r2SCAN+SOC gives Mn substituting for V in V2MoB6 in P6/mmm (1 in 6) an electronic density of states near the Fermi level (within about 0.4 eV) of 0.379 states/eV per atom, a net spin magnetisation per cell of 2.853 Bohr magnetons, a maximum site-projected spin moment of 3.045 Bohr magnetons and a largest orbital moment magnitude on any atom of 0.002 Bohr magnetons.

rVV10 predicts that HfTiS2Se2 in P3m1 (remark: doubtful: the average over energy may be far from the value at the Fermi level itself, and can even change the other way) has an electronic density of states near the Fermi level (within about 0.4 eV) of 0.261 states/eV per atom.

HSEsol gives the neutral Co vacancy (V_Co) in Zr3Co2In3 in P31m (24-site supercell) an electronic density of states near the Fermi level (within about 0.4 eV) of 0.438 states/eV per atom.

GGA-PBEsol predicts that Hg replacing Al (Hg_Al) (site 1 of 3) in Pt2NiAl3 in P-4m2 (1 out of 12) has an electronic density of states near the Fermi level (within about 0.4 eV) of 0.521 states/eV per atom.